Computed values

With r²SCAN with semicore states, we obtain for a Zn atom (bonded to 4 O at 1.82 to 2.08 Å) in non-crystalline In–Ga–Zn oxide with [In]:[Ga]:[Zn] = 1:1:2 (pristine structure from quench run 8) (remark: such values missed their lab check; a learned potential made the glass) a ⁶⁷Zn quadrupolar coupling constant C_Q of -25.1 MHz.
Calculations on a short-circuited MoSi<sub>2</sub>(110)/wurtzite AlN(0001)/MoSi<sub>2</sub>(110) capacitor (8 cation planes thick, tetragonal MoSi2 strained to fit the film, abrupt single-domain model, polarized from bottom to top, with one N vacancy in the outermost layer at the top interface, one per 75 Å², neutral cell, planes counted from the interface that the polarization points away from) with r²SCAN+rVV10 (remark: not checked against measurements; an electrode reconstructed) yield a cation–anion polar displacement along the film normal in cation plane 1 of 0.57 Å, a cation–anion polar displacement along the film normal in cation plane 2 of 0.59 Å, a cation–anion polar displacement along the film normal in cation plane 3 of 0.59 Å, a cation–anion polar displacement along the film normal in cation plane 4 of 0.59 Å, a cation–anion polar displacement along the film normal in cation plane 5 of 0.59 Å and a cation–anion polar displacement along the film normal in cation plane 6 of 0.59 Å.
With DFT-r2SCAN, we obtain for near-interfacial V_In defect containing 2 added H atoms, a-HfO<sub>2</sub> on a-In<sub>2</sub>O<sub>3</sub> (3.0 Å into the a-In<sub>2</sub>O<sub>3</sub> from interface 1) (remark: one site in one model; a metastable level in HSE06; the glass itself may hold the carrier; includes a wider rearrangement of the stack; the same calculation in HSE06 missed its lab check) a defect level (+3/+2) above E<sub>V</sub> of a-In<sub>2</sub>O<sub>3</sub> of 0.79 eV and a defect level (0/-1) above E<sub>V</sub> of a-In<sub>2</sub>O<sub>3</sub> of 0.58 eV.
With PBEsol (partly with r²SCAN force constants) + T-matrix and Boltzmann transport, we obtain for Fe in an interstitial position in zinc-blende ZnSe (#216) (charge state +1, 3 unpaired electrons, free-carrier scattering neglected, defect concentration 1 × 10²⁰ cm⁻³, T = 300 K, RTA) (remark: the same calculation in r2SCAN missed its lab check on dopants that give free carriers; the defect's scattering is probably a little low; leaves out scattering by the defect's spin or reorientation) a frequency at which the cumulative κ<sub>L</sub> reaches 50% of its total of 1.1 THz and a phonon mean free path ℓ at which the normalised accumulated κ is 50% of 120 nm.
With DFT-HSE06, we obtain for an O vacancy with added F near the interface of monoclinic HfO<sub>2</sub>(001) on amorphous SiO<sub>2</sub> (defect depth 0.5 Å from interface 2, host m-HfO<sub>2</sub>) (remark: one site in one model; shallow levels aren't counted; includes a wider rearrangement of the stack) a preferred charge state with E<sub>F</sub> at the top of the valence band of monoclinic HfO<sub>2</sub> of 1 e and a defect charge state favoured when the Fermi level sits at the conduction-band minimum of m-HfO<sub>2</sub> of -2 e.
With DFT-PBEsol, we obtain for the band of the skeletal bend at N bonded to two C and two Ir (mixed with the rock of CH3 bonded to N; the higher in wavenumber of 2 such; one mode per cell) at the reacting site after the step SiMe3* → SiMe2* + Me* (earlier: SiMe3(NMe2) dissociates at its bond to NMe2) on clean Ir(111) surface (in-plane cell area of 1.0 nm²) (remark: such values missed their lab check in r2SCAN+rVV10; the product may have lower forms) a harmonic normal-mode frequency of 514 cm-1.
Calculations on a Ba–Ba defect pair (Ba<sub>Hf</sub>–Ba<sub>Hf</sub>) in m-HfO<sub>2</sub> (O site (3 × Hf, 2.04–2.14 Å), q = 0) with DFT-r2SCAN yield a mean Bader charge on 2 O atoms at 4.4 Å from the defect centre of -1.36 e and a mean Bader charge on 2 O atoms at 5.7 Å from the defect centre of -1.33 e.
Calculations on an F atom (bonded to Al of the surface; F-surface Al 1.64 Å) of the adsorbed product of the step WF5* → WF4* + F* (earlier: WF6 dissociates at its bond to F) on pristine α-Al<sub>2</sub>O<sub>3</sub>(0001) (adsorbed at an areal density of 0.73/nm²) with r²SCAN on r²SCAN+rVV10 geometries (remark: the product may have lower forms) yield a ground-state Bader charge of F of -0.85 e, a Q<sub>Bader</sub> of F (final state, incl. core-hole charge) of 0.02 e and a number of electrons gained by the adsorbate on core-hole formation from Bader analysis, which overestimates the charge transfer of 0.15.
With harmonic transition-state theory on RPBE//rev-vdW-DF2, we obtain for the reaction cyclo[CH<sub>2</sub>CH<sub>2</sub>CH<sub>2</sub>CH<sub>2</sub>CH<sub>2</sub>CH<sub>2</sub>CHCH]* → cyclo[CH<sub>2</sub>CH<sub>2</sub>CH<sub>2</sub>CHCH<sub>2</sub>CH<sub>2</sub>CHCH]* + H* on Al/Cu-terminated θ-CuAl<sub>2</sub>(101) a log10 of the backward rate constant in site⁻¹ s⁻¹ at 300 °C and unit coverages of 0.9 and a log10 γ at 300 °C, γ = reaction probability per gas-surface collision of -20.9.
Calculations on gaseous TiMeCl (name: chloro(methyl)titanium) with binary-encounter-Bethe (BEB) theory on G0W0 levels//ωB97X-D3(BJ) (remark: not checked against measurements) yield a maximum total electron-impact ionization cross section of 11.5 Å² and an electron energy at the ionization cross section maximum of 68 eV.
With r²SCAN+rVV10, we obtain for the band of the rock of CH3 bonded to N (mixed with the antisymmetric deformation of CH3 bonded to N; the highest in wavenumber of 3 such; 4 modes per cell) at the reacting site after the step Hf(NMe2)4 → Hf(NMe2)3* + NMe2* on uncovered GaN(10-10) (in-plane cell area of 1.0 nm²) (remark: not checked against measurements; the product may have lower forms) an infrared intensity I<sub>⊥</sub> (per cell, field perpendicular to the surface plane) of 25 km/mol.
Calculations on interstitial-type Cl defect near the boundary of a SiO<sub>2</sub> layer on Si<sub>3</sub>N<sub>4</sub> (amorphous SiO<sub>2</sub> layer, 2.5 Å away from interface 2, bonded to 1 nitrogen when the charge is +1 and to 1 silicon when it is -1) with DFT-HSE06 (remark: one site in one model; its depth differs with its charge; this method missed its lab check) yield a defect level (+1/0) above E<sub>V</sub> of a-Si<sub>3</sub>N<sub>4</sub> of 0.36 eV, a (+1/0) charge transition level below the CBM of amorphous Si<sub>3</sub>N<sub>4</sub> of 4.08 eV, a defect level (+1/0) above E<sub>V</sub> of a-SiO<sub>2</sub> of 2.71 eV and a (+1/0) charge transition level below the CBM of amorphous SiO<sub>2</sub> of 4.77 eV.
Calculations on a Ti–vacancy defect pair (Ti<sub>In</sub>–Vac<sub>In</sub>) in bixbyite In<sub>2</sub>O<sub>3</sub> (In sites: CN = 6 to O, d<sub>avg</sub> = 2.18 Å, and CN = 6 to O, d<sub>avg</sub> = 2.19 Å, M = 1 μB (q = -1), 0 μB (q = -2), metastable at q = -1) with DFT-r2SCAN (remark: one charge is never the lowest (negative U); such energies were too low in their lab check) yield an optical ionization energy (vertical) for electron detrapping from charge -2 of 1.26 eV.
With DFT-r2SCAN, we obtain for a Zn atom (bonded to 4 O; 2.95 Å from the defect) at an O vacancy with one H 3.6 Å away (charge -1; as H on metal; the missing O was bonded to 1 In and 3 Zn; the metals nearest to the vacant site are In at 2.0 Å, Zn at 2.1 Å, In at 2.4 Å, In at 2.6 Å and Zn at 3.1 Å) in a-InZnO (In:Zn = 1:1) (remark: not checked against measurements; a learned potential made the glass; it may ionize in a larger cell; metals trap two of the electrons, and in HSE06 such forms are almost never as stable as charge +1; without the cell's charged background, about 0.2 eV higher per unit of positive charge; with the core hole its sign may differ) an initial-state Zn 1s core-level binding energy shift relative to the Zn average in the defect-free film of 0.26 eV and an initial-state contribution to the Zn 1s binding energy shift, referenced to the same atom with no defect present of 0.20 eV.
With HSE06 ΔSCF on r²SCAN+rVV10 geometries, we obtain for an O atom (in C4H10GaO3; bonded to 2 O) of the adsorbed product of the step O-GaEt2* + O3 → O-GaEt(CH2CH2-OOOH)* (earlier: GaEt3 binds at O-H and loses Et as C2H6) on OH-terminated α-cristobalite SiO<sub>2</sub>(101) bearing 4.9 single Si–OH groups per square nanometer (adsorbed at an areal density of 0.61/nm²) (remark: not checked against measurements; the product may have lower forms; less sure, as electrons probably drifted into a level that the hole pulls down) an oxygen 1s core-level binding-energy shift relative to O bonded to 2 O in gaseous O<sub>3</sub> of -6.96 eV.
With r²SCAN+rVV10, we obtain for pristine p(2×2)-reconstructed Si<sub>0.5</sub>Ge<sub>0.5</sub>(100) slab with tilted dimers after H adsorption at 6.5 per nm² (surface area of 1.23 nm² per cell) (remark: from a provisional projection; one random arrangement of the alloy) a mean ICOHP per H–Ge bond, added H with 1 Ge neighbours of -6.07 eV and a ⟨ICOBI⟩(H–Ge), added H, CN_Ge = 1 of 0.93.
Calculations on the reaction Al(CH3)2Cl* → Al(CH3)Cl* + CH3* on Al-terminated RuAl(100) precovered with 3.1 (Cp) per nm² (in-plane cell area 1.61 nm²) with harmonic transition-state theory on r²SCAN+rVV10//rev-vdW-DF2 (remark: the same calculation in rev-vdW-DF2 missed its lab check on clean surfaces' barriers; the saddle has no imaginary mode on a rigid slab; may be too fast, as any rise to the separated fragments isn't counted) yield a base-10 logarithm of the forward reaction rate constant in s⁻¹ at 200 °C of -5.2, a base-10 logarithm of the forward reaction rate constant in s⁻¹ at 300 °C of -2.4 and a base-10 logarithm of the forward reaction rate constant in s⁻¹ at 400 °C of -0.3.
Calculations on a Ge–N defect pair (Ge<sub>Al</sub>–N<sub>i</sub>) in wurtzite AlN (#186) (charge +1, spin 1/2, about Cs symmetry, nucleus: N with 1 N at 1.34 Å, 1 Ge at 1.83 Å and 1 Al at 1.88 Å, part of the defect and with the most spin) with DFT-HSE06 yield a ¹⁴N HFC principal value A<sub>ii</sub> (lowest in magnitude) of -7.38 MHz, a ¹⁴N principal hyperfine coupling constant (middle by magnitude) of -8.59 MHz, a largest-magnitude principal value of the ¹⁴N hyperfine tensor of 81.9 MHz and a part of the ¹⁴N hyperfine constant a<sub>iso</sub> due to core-electron spin polarization of -29.9 MHz.
Calculations on CHOH adsorbed on the (10-15) surface of ruthenium precovered with 1.2 dmpd per nm² (1.69 nm² cell, dmpd: 2,4-dimethylpentadienyl) with RPBE//rev-vdW-DF2 (remark: the same calculation in rev-vdW-DF2 missed its lab check on clean surfaces) yield a ΔE<sub>f</sub> (vs. CH<sub>4</sub>(g), H<sub>2</sub>O(g), H<sub>2</sub>(g)) of 1.50 eV.
With r²SCAN with a full core hole, we obtain for an O atom (neighbours Ga at 1.87 Å (which has 4 O), Ga at 1.90 Å (4 O), Ga at 2.03 Å (4 O); 2.38 Å from the defect) at an O vacancy (charge 0; the missing O was bonded to 1 In and 2 Ga; nearest metals Ga at 1.4 Å, In at 1.7 Å, Ga at 2.6 Å, Ga at 3.5 Å and Ga at 3.5 Å) in a-InGaO (In:Ga = 1:5) (spectrum broadened by 1 eV, photon energies calibrated using the experimental ZnO peak) (remark: not checked against measurements; a learned potential made the glass; includes a lasting rearrangement of the glass) a cross section at the 1st of 4 maxima in the O K-edge NEXAFS spectrum of 0.95 Mb, an oxygen K-edge photoabsorption cross section at peak 2 of 4 of 0.93 Mb, an O K-edge NEXAFS cross section at the 3rd of 4 maxima of 0.87 Mb and an O K-edge absorption cross section at the 4th of 4 peaks of 0.39 Mb.
With TASK on r²SCAN geometries, we obtain for C-substituted cubic BN (F-43m) ([C] = 2.7×10²¹ cm⁻³, 3.12% of N sites) (neutral dopant in a -43m configuration, repeated periodically, cell clamped at the dopant-free r2SCAN lattice, SO coupling ignored) (remark: the same calculation in HSE06 missed its lab check; another form is close in energy, and other methods may prefer it) a computed energy gap change due to doping, between the band edges of host character of -0.264 eV.
With DFT-PBEsol, we obtain for the band of the antisymmetric C-H stretch of CH3 bonded to N (the 3rd highest in wavenumber of 3 such; 3 modes per cell) at the reacting site after the step N-H* + Hf(NMe2)4 → N-Hf(NMe2)3* + HNMe2 on amorphous Si<sub>3</sub>N<sub>4</sub> at surface coverages of 4.3 nm⁻² for NH<sub>2</sub> and 4.3 nm⁻² for NH (in-plane cell area of 1.2 nm²) (remark: such values missed their lab check in r2SCAN+rVV10; one small patch, and a learned potential made the glass; the product may have lower forms) a harmonic vibrational frequency (intensity-weighted average) of 2871 cm-1.
With r²SCAN-D4//ωB97X-D3(BJ), we obtain for the reactant complex of the gas-phase oxidative addition RuCl2(CO)2 + HI → RuHCl2I(CO)2 (singlet) (remark: not checked against measurements) a relative enthalpy at 298 K (vs. separated reactants) of -55.3 kJ mol⁻¹.
Calculations on the reaction Al-O + H2 → Al-H + H-O of one molecule with one Al-O bond in amorphous LaAlO3 (at one 1.78 Å bond picked for a low transition state, with the attacked Al bonded to 4 O, and the leaving O to 3 Al and 1 La at angles of 91°, 92° and 175° to the bond) with rev-vdW-DF2 on r²SCAN+rVV10 geometries (remark: barely checked against measurements; a learned potential made the glass; probably about 0.2 eV too low, to judge by coupled cluster on molecules; the search is unsure in glasses with a metal; the attacked bond doesn't fully break) yield an E(TS) − E(free molecule) − E(empty glass) of 0.99 eV and a ΔE‡ relative to the molecule's lowest minimum beside the bond of 0.95 eV.
With B3LYP-D4/C-PCM, we obtain for transition state 4 for H<sub>3</sub>PO<sub>4</sub>-mediated Si-N bond scission in SiF<sub>3</sub>-NHSiH<sub>3</sub>, a cluster model of SiN_x, in aqueous solution (1 further explicit water, etchant at 1 mol/L, associative path; at this point: Si-N breaks and 2 H transfers) a Si–N distance to the leaving group of 3.240 Å and a magnitude of the imaginary frequency ν‡ of 53 cm-1.
Calculations on a loss peak (mostly the antisymmetric stretch of H bonded to Mo and Si) in the infrared difference spectrum (after less before, reacting groups only, field normal to the surface, 20 cm-1 line width) of the step SiH3* → SiH2* + H* (earlier: SiH4 dissociates at its bond to H) on bare Mo(110) (1.1 nm² cell) with r²SCAN+rVV10 (remark: not checked against measurements; the product may have lower forms) yield a loss of infrared intensity per cell, expressed as that of a single line of equal height of 2.1 km/mol.
Calculations on Co on the Al site in cubic GaAl<sub>3</sub>P<sub>4</sub> (#215) (alloy with ordered site occupancies) with DFT-HSE06 (remark: a charge may not be stable; this method missed its lab check) yield a highest stable defect charge state of 1 e.
Calculations on a Ca–vacancy defect pair (Ca<sub>Ga</sub>–Vac<sub>O</sub>) in β-Ga<sub>2</sub>O<sub>3</sub> (charge +2, spin 1/2, on the Ga site with 4 O at a mean 1.84 Å and the O site with 3 Ga at a mean 1.91 Å, about C1 symmetry, nucleus: O with 2 Ga at 1.90 to 2.06 Å and 1 Ca at 2.34 Å, with the most spin) with DFT-HSE06 yield an a<sub>iso</sub>(¹⁷O) of -57.7 MHz, a ¹⁷O anisotropic HFCC A<sub>aniso</sub> (A∥ = A<sub>iso</sub> + 2A_aniso) of -125 MHz, a nuclear quadrupole coupling constant of ¹⁷O of -12.5 MHz, a η<sub>EFG</sub> of 0.46, a Voronoi spin population of the atom of 0.829 electrons and a N<sub>s</sub>↑ − N<sub>s</sub>↓ in the atom's PAW sphere of 0.013 electrons.
With RPBE//rev-vdW-DF2, we obtain for the reaction 1/3 Al(CH3)3(g) + 1/3 [CuCl]3(g) → Cu(s) + 1/3 AlCl3(g) + CH3(g) (remark: this method missed its lab check, putting depositions too far uphill) a ΔE<sub>el</sub> for the reaction of 0.70 eV, a Gibbs free energy of reaction at 200 °C and 1 bar partial pressure of each gas of 0.25 eV, a Gibbs free energy of reaction at 300 °C and 1 bar partial pressure of each gas of 0.17 eV and a Gibbs free energy of reaction at 400 °C and 1 bar partial pressure of each gas of 0.10 eV.
With DFT-r2SCAN, we obtain for an extra F atom in amorphous W64B20N16 (in one cell, at the most stable site, with nearby atoms W 2.12, W 2.25, W 2.39 Å away, without zero-point energy) (remark: not checked against measurements; a site's energy may be too low, if the glass itself settled; a most stable site has a host atom moved to another place, and a lower one may have been missed; a learned potential made the glass) an absorption energy per atom at the most stable site relative to F<sub>2</sub> gas of -3.41 eV.
With HISS, we obtain for a Ge–Pt defect pair (Ge<sub>Si</sub>–Pt<sub>Si</sub>) in diamond cubic Si (#227) (overall spin moment 1 μB when the defect charge is +1, 0 μB when it is 0) (remark: the spin is unsure; the pair isn't bound at some charges; such values missed their lab check) a reorganisation energy λ for q = +1, starting at the q = 0 equilibrium geometry of 0.18 eV, a S (q = +1, from the q = 0 geometry) of 17, an effective mode energy in charge state +1, one-dimensional +1/0 configuration coordinate of 11 meV, a reorganisation energy λ for q = 0, starting at the q = +1 equilibrium geometry of 0.19 eV, a S (q = 0, from the q = +1 geometry) of 12 and an effective mode energy in charge state 0, one-dimensional +1/0 configuration coordinate of 16 meV.
With PBEsol ΔSCF on r²SCAN+rVV10 geometries, we obtain for a surface Pd atom (bonded to H and 9 Pd; level with the adsorbate-free surface's top heavy atom; one of 3 alike) beside the adsorbed product of the step N2H4 → NHNH2* + H* (N2H4 dissociates at a bond to H) on clean Pd(111) surface (adsorbed at an areal density of 0.95/nm²) (remark: the product may have lower forms) a Pd 3d5/2 binding energy (referenced to the Fermi level, calibrated to one measured line) of 335.00 eV and a Pd 3d5/2 binding energy shift relative to the substrate peak of -0.09 eV.